Calculated properties

compound & space group & case & method & remark & result \\
\hline
HfO$_{2}$ & - & recoiling O atom, baddeleyite-type monoclinic phase with a < b < c and β = 99°, 192-atom cell, T = 0 K, one run, primary knock-on atom bonded to 4 Hf, launched with 42.8 eV at ~3° off [100] and 61° from head-on with a bonded neighbour, aimed to miss the O atom 2.8 Å ahead by 1.1 Å & r²SCAN molecular dynamics & - & time of maximum potential energy 82.7 fs; distance between the recoiling atom and its original site at the time of maximum PE 6.41 Å; minimum Hf–Hf distance reached in the cell 2.82 Å; Hf–O distance of closest approach in the simulation cell 1.42 Å; minimum O–O distance reached in the cell 1.22 Å \\
SiO$_{2}$(101) (α-cristobalite, 4.9 single silanols/nm²) & - & band of the bend of OH bonded to Si (mixed with the Si-O stretch of OH bonded to Si; motion of the slab's own bonds; the lower in wavenumber of 2 such; one mode per cell) at the reacting site after the step Y-O-H* + HfCl4 → Y-O-HfCl3* + HCl (earlier: YCp3 binds at O-H and loses Cp as CpH, then H2O replaces the grafted group's Cp with OH, releasing CpH (twice)), simulation cell of 1.6 nm² & GGA-PBEsol & such values missed their lab check in r2SCAN+rVV10; another conformer than in r2SCAN+rVV10; one OH had gained or lost an atom beforehand, which the equation doesn't show; the product may have lower forms; less sure, as it couples to atoms that were held & harmonic normal-mode frequency 843 cm⁻¹ \\
amorphous InGaZnO$_{4}$ generated with a cooling rate of 3 K/ps & - & In atom (bonded to 6 O; 3.21 Å from the defect) at an O vacancy (charge +2; the missing O was bonded to 3 Ga; nearest metals Ga at 1.6 Å, Ga at 2.1 Å, Ga at 2.7 Å, Ga at 2.7 Å and In at 3.2 Å) & LAK on r²SCAN geometries & such values missed their lab check, which had only other elements; a learned potential made the glass; includes a lasting rearrangement of the glass & ¹¹⁵In NMR quadrupolar coupling parameter C_Q -137 MHz \\
Ag & No. 225 & [100] tensile deformation with full transverse and shear relaxation & r2SCAN meta-GGA & - & min. phonon freq. (7.5% tensile strain, small-supercell q-points, excl. Γ acoustic modes, imaginary if < 0) 1.50 THz; min. phonon freq. (10% tensile strain, small-supercell q-points, excl. Γ acoustic modes, imaginary if < 0) 1.24 THz \\
wurtzite-structure ZnO(0001) fluorinated with 5.6 bridging F/nm² & - & etch step *ZnF2 + HCl(g) → *ZnF2-Cl + H (on 1 F), where Cl is shared with Zn (HCl splitting its H-Cl bond), in-plane cell area of 1.08 nm² & r²SCAN+rVV10 & the polar slab has an unscreened field & computed E$_{g}$ of the thin slab before reaction, surface states included 1.59 eV \\
reaction Ru(CH2CHCHCH2)(PhEt)* → Ru(PhEt)* + CH2CHCHCH2* on Ru(10-15) precovered with 1.2 PhEt per nm² & - & 1.69 nm² cell, PhEt: ethylbenzene & rev-vdW-DF2 & this method missed its lab check on clean surfaces' barriers; the barrier may be too high, as the path starts above the reactants' lowest state; the saddle has no imaginary mode on a rigid slab & apparent activation barrier, referenced to the gas-phase reactant -4.21 eV \\
the first transition state in the aqueous cleavage of the Si-O bond of Si-OH at a corner of the cube Si8O12, whose other corners bear H (a cluster model of SiO2) by HF & - & 3 further explicit waters, etchant at 1 mol/L, associative path; at this point: Si-F forms and 2 H transfers & ωB97M-V/SMD//B3LYP-D4 & - & Wiberg bond index (WBI) for the Si-O bond to the departing group 0.74; IAO partial charge of the central Si 1.91 e; leaving O atom charge (IAO) -0.91 e; WBI(Si–F, forming) 0.35 \\
4H-SiC & - & vacancy–scandium defect pair ($\mathrm{V_{C}}$–$\mathrm{Sc_{Si}}$), 4H polytype, charge -2, spin 1/2, on the hexagonal site of C and the quasi-cubic site of Si, about Cs symmetry, nucleus: Sc with 4 C at 2.18 to 2.95 Å, part of the defect and with the most spin & PBEsol on HSE06 geometries & transition-metal guests' couplings missed their lab check & a$_{iso}$(⁴⁵Sc) 9.18 MHz; axial anisotropic part b of the scandium-45 hyperfine tensor (A∥ = a + 2b) 28.4 MHz \\
threefold-coordinated Ge atom with one dangling bond and three Ge neighbours, near the interface between GeO$_{2}$ and Ge(001) & - & 1.5 Å into the Ge from interface 2, total charge 0, reaction: Ge-H + H2O → Ge-OH + H2 & r²SCAN + transition-state theory with a kT/h prefactor & one path at one site in one model; not checked against measurements & lg(k$_{f}$/s⁻¹), ZPE-corrected, at 125 °C -8.4; lg(k$_{f}$/s⁻¹), ZPE-corrected, at 400 °C 0.5 \\
polar o-HfO$_{2}$ co-doped on the cation sublattice with Sr (6.25%) and Mo (6.25%) & - & unstressed, a single quasi-random Hf$_{28}$Sr$_{2}$Mo$_{2}$O$_{64}$ supercell, uniform P reversal in which polar and spacer layers trade places & HSE06 on r²SCAN+rVV10 geometries & - & computed band gap (at the transition state) 3.24 eV \\
α-Al$_{2}$O$_{3}$ & No. 167 & nitrogen–germanium defect pair ($\mathrm{N_{O}}$–$\mathrm{Ge_{Al}}$), charge +1, spin 1/2, about C1 symmetry, nucleus: Al with 5 O at 1.82 to 1.98 Å and 1 N at 2.05 Å, 2.05 Å from the atom with the most spin & DD-PBE0 on HSE06 geometries & - & Voronoi atomic spin population ρ 0.006 electrons \\
gaseous RhF2Cl & - & name: chlorodifluororhodium & binary-encounter-Bethe (BEB) theory on G0W0 levels//ωB97X-D3(BJ) & not checked against measurements & electron-impact total ionization cross section (TICS) at 100 eV 10.7 Å²; electron-impact total ionization cross section (TICS) at 200 eV 9.17 Å²; electron-impact total ionization cross section (TICS) at 500 eV 5.77 Å²; electron-impact total ionization cross section (TICS) at 1000 eV 3.60 Å² \\
interstitial oxygen close to the interface of a-HfO$_{2}$ on 1L MoS$_{2}$ & - & 0.1 Å into the monolayer MoS2 from interface 1, bonded to 1 S at charge 0, bonded to 1 H + 1 Hf at charge -2 & HSE06+D3(BJ) & one site in one model; the defect moves or rebonds away from this site; this method missed its lab check & effective correlation energy U_eff at charge state -1 -0.83 eV \\
the gas-phase ligand exchange RhF6 + In(CH3)3 → Rh(CH3)F5 + In(CH3)2F & - & - & ωB97M-V//ωB97X-D3(BJ) & not checked against measurements; DFT didn't confirm the whole path & transition-state enthalpy at 298 K relative to the separated reactants, quartet path, step 2 of 2 -379.0 kJ/mol \\
hafnon (HfSiO$_{4}$) & - & nitrogen–boron defect pair ($\mathrm{N_{O}}$–$\mathrm{B_{Si}}$), charge -1, spin 1/2, about Cs symmetry, nucleus: O with 1 B at 1.50 Å and 2 Hf at 2.10 to 2.18 Å, 2.56 Å from the atom with the most spin, mean of 2 alike & PBEsol on HSE06 geometries & - & ¹⁷O hyperfine coupling (A$_{xx}$ + A$_{yy}$ + A$_{zz}$)/3 -6.49 MHz; anisotropic ¹⁷O hyperfine coupling constant b (A∥ = a + 2b) -4.69 MHz; nuclear quadrupole coupling constant of ¹⁷O -3.62 MHz; Voronoi atomic spin population ρ 0.028 electrons \\
near-interface carbon interstitial in SiO$_{2}$/4H-SiC(1-100) & - & d = 0.6 Å from interface 2 (a-SiO$_{2}$ side), C_1O_1 neighbour shell at q = +2, C_1Si_2 at q = -2 & HSE06 hybrid DFT & one site in one model; shallow levels aren't counted & stable charge state at the VBM of 4H-SiC 2 e; stable defect charge in the n-type limit (E$_{F}$ = E$_{CBM}$) of 4H-SiC -1 e \\
a-InGaZnO (In:Ga:Zn = 1:1:2) & - & O atom (neighbours Ga at 1.87 Å (which has 4 O), Zn at 1.94 Å (3 O), Zn at 2.11 Å (4 O), In at 2.26 Å (5 O); 2.51 Å from the defect) at an O vacancy with one H 2.1 Å away (charge 0; as H on metal; the missing O was bonded to 1 In, 1 Ga and 2 Zn; the metals nearest to the vacant site are Zn at 1.6 Å, Zn at 1.9 Å, In at 2.2 Å, Ga at 3.0 Å and Ga at 3.5 Å) & r2SCAN meta-GGA & not checked against measurements; a learned potential made the glass; it may ionize in a larger cell; this form is never the stable one in HSE06 & ¹⁷O isotropic hyperfine coupling constant -27.4 MHz; smallest-magnitude ¹⁷O A-tensor principal component -22.3 MHz; ¹⁷O hyperfine principal value (intermediate in magnitude) -22.3 MHz; ¹⁷O hyperfine tensor eigenvalue of greatest magnitude -37.5 MHz \\
the reaction AlCl* → Al* + Cl* on Al/Rh-terminated RhAl(110) precovered with 4.9 AlCl per nm² & - & 1.01 nm² cell & RPBE//rev-vdW-DF2 & an adsorbed state may be short-lived; the barrier may be too high, as the path starts above the reactants' lowest state & E$_{a}$,rev (from separately adsorbed products) 0.34 eV \\
otherwise H-covered Ge(110) & - & reaction GeH3* + H* → GeH2* + H2(g) (elimination from an adsorbed fragment; the group's H leaves with the other site's H) at two bonded surface atoms (Ge-GeH3 and Ge-H), 1.36 nm² cell & RPBE//r²SCAN+rVV10 & not checked against measurements & activation energy 1.65 eV \\
bare Cu(110) surface & - & ordered monolayer of the phosphonic acid C18H39O3P (R-PO(OH)2 → RPO3H* + ½ H2, R = octadecyl), 1-molecule cell, 3.72 molecules/nm² & BEEF-vdW on rev-vdW-DF2 geometries & this kind of calculation missed its lab check; such changes were mostly too negative; a thicker slab binds a little more weakly & ΔWF upon coating -0.53 eV \\
cubic Y$_{2}$O$_{3}$ & - & hafnium–aluminum defect pair ($\mathrm{Hf_{Y}}$–$\mathrm{Al_{Y}}$), charge state +1, Y site with 6 O neighbours at 2.25–2.33 Å and Y site with 6 O neighbours at 2.28 Å & r2SCAN meta-GGA & such values missed their lab check, which had only other elements & initial-state contribution to the Y 3d XPS binding-energy shift from the pristine crystal, averaged over 2 atoms 2.9 Å from the defect centre 0.41 eV; Y 3d binding energy shift relative to defect-free bulk in the initial-state approximation (single atom 3.9 Å from the defect centre) 0.60 eV; Y 3d binding energy shift relative to defect-free bulk in the initial-state approximation (single atom 4.2 Å from the defect centre) 0.43 eV; Y 3d binding energy shift relative to defect-free bulk in the initial-state approximation (single atom 4.6 Å from the defect centre) 0.35 eV \\
wet-etch scission of the Si-Si bond of the Si-rich SiN_x model cluster SiH$_{2}$(NH$_{2}$)-SiH$_{3}$ by HF & - & microsolvated by 3 extra waters, 1 mol/L etchant, associative route & r²SCAN-D4/SMD//B3LYP-D4 & this method missed its lab check & G(reactant complex) − G(separated reactants) at 25 °C 7.8 kJ/mol; activation free energy from the separated reactants to the first transition state (Si–F bond formation) at 25 °C 16.1 kJ/mol; ΔG for forming the first intermediate, an adduct, from the separate reactants at 25 °C -38.0 kJ/mol; second-intermediate free energy referenced to the free reactants (adduct, 25 °C) 6.6 kJ/mol; TS3 Gibbs energy relative to the reactant asymptote, Si-Si bond rupture, 25 °C 43.3 kJ/mol; ΔG(isolated reactants → IM3) at 25 °C (bond broken and new group on the center in IM3) 27.3 kJ/mol \\
ZB BeO containing 4.17% magnesium (cation basis) & - & zero stress, one Be$_{46}$Mg$_{2}$O$_{48}$ special quasirandom structure (SQS) & GGA-PBEsol & not checked against measurements & energy difference from the wurtzite phase, E − E$_{wurtzite}$ 17.5 meV per formula unit \\
amorphous Si$_{3}$N$_{4}$ with NH$_{2}$ and NH surface densities of 4.3 and 4.3 nm⁻² & - & etch step (*N)SiF3 + HF(g) → *NH + SiF4(g) (HF breaking the last Si-N back bond; once the site has reacted with 2 HF; the site also has a dative bond to *NH2), reactant geometry at Si: r(Si–F) = 1.61, 1.61, 1.63 Å and r(Si–N) = 1.73, 2.15 Å, scissile bond 1.73 Å, A$_{cell}$ = 1.16 nm² & r²SCAN+rVV10 & not checked against measurements; its edge-sharing tetrahedra may be unusually reactive; one patch of a glass that a learned potential made; one site of one small amorphous model; the surface is metastable, as it has a lower form & reaction energy ΔE$_{r}$ (free reactants → free products) -0.49 eV; energy change on forming the adsorbed products from the separated reactants -1.18 eV; E$_{des}$ of the gaseous product 0.69 eV \\